DFT results

clean Ru(0001), reaction Ru(EtCp)2 → C14H17Ru* + H* (by C-H scission; Ru(EtCp)2 = bis(ethylcyclopentadienyl)ruthenium) at a full inhibitor layer of aniline (bound by aniline → C6H6N* + ½ H2; 1.9 per nm²), in-plane cell area 1.57 nm², pressure of the gas 10 Pa by transition-state theory on r2SCAN+rVV10 (remark: not checked against measurements; assumes that the H is carried off; with estimated vibrations) → log10 of the net rate per site in s⁻¹, ignoring competing reactions (150 °C) 4.2, log10 of the net rate per site in s⁻¹, ignoring competing reactions (250 °C) 4.1, log10 of the net rate per site in s⁻¹, ignoring competing reactions (350 °C) 4.1
indium gallium zinc oxide (ZnInGaO4) (space group R3m), Cr_Ga defect, ordered configuration, +1 charge state, 2 unpaired spins, carrier scattering excluded, defect density 1e20 cm⁻³ by HSE06 (partly with r2SCAN force constants) + T-matrix and Boltzmann transport (remark: the same calculation in r2SCAN missed its lab check on dopants that give free carriers; the defect's scattering is probably a little low; leaves out scattering by the defect's spin or reorientation; the real, disordered material conducts heat much less well) → lattice thermal conductivity at 300 K (perpendicular to c) 27.0 W/(m K), lattice thermal conductivity at 300 K (along c) 19.2 W/(m K)
wurtzite AlN with Y on 33.3% of the cation sites, (0001) film at -1% biaxial strain, one quasi-random Al32Y16N48 cell by DFT-LDA (remark: not checked against measurements) → lattice constant a 3.291 Å, lattice constant c 5.167 Å
zinc-blende gallium(III) phosphide, Ge_Ga defect, net charge +1 per defect, number density 1 x 10^20/cm^3, scattering by free charge carriers excluded by HSE06 (partly with r2SCAN force constants) + T-matrix and Boltzmann transport (remark: the same calculation in r2SCAN missed its lab check on dopants that give free carriers) → lattice thermal conductivity at 300 K (with only the defect's mass change) 114 W/(m K)